Formula; Symmetry; System; Functional; Remark; Substitutional energy [eV]
HfNi4Al3; P4/mmm; Pb substituting for Al (site 3 of 3), 1 in 12; r2SCAN+SOC; doubtful: it includes the strain energy of another functional's geometry; 2.70
ScInO3; No. 146; In-site Ge (site 1 of 2), 1 of 8 replaced; r2SCAN+rVV10; doubtful: it includes the strain energy of another functional's geometry; 2.34
ZrNbMoN3; P-3m1; In substituting for Mo, 1 in 8; DFT-HSE06; -; 2.24
ilmenite-type ZnGeO3; R-3; Zr substituting for Zn, 1 in 8; DFT-r2SCAN; -; -1.93
SnGe12Si3; Pm; P substituting for Ge (site 9 of 12), 1 in 24; r2SCAN+rVV10; doubtful: it includes the strain energy of another functional's geometry; 0.52
ScOCl; -; Te substituting for Cl in a sheet, 1 in 8; PET-OMat-S+D3(BJ) (machine-learned potential); -; 3.72
Ti4Ru5Ga; P4/mmm; Pb substituting for Ga, 1 in 4; r2SCAN+SOC; doubtful: it includes the strain energy of another functional's geometry; 2.26
Sc6WSb2; P31m; Y substituting for Sc (11-fold site), 1 in 18; rev-vdW-DF2; doubtful: it includes the strain energy of another functional's geometry; -0.20
SrSnGe; No. 156; Sn-site Bi, 1 of 9 replaced; DFT-PBEsol; doubtful; 0.43
palmierite-type strontium orthovanadate; -; Sr-site In (10-fold site), 1 of 6 replaced; DFT-r2SCAN; -; 5.86
Hf2Ge; No. 140; Hf-site Ti, 1 of 16 replaced; MS-B86bl; doubtful: it includes the strain energy of another functional's geometry; 0.26
Cu3Au-type MnNi3; -; Ni-site Li, 1 of 24 replaced; r2SCAN+rVV10; -; 0.84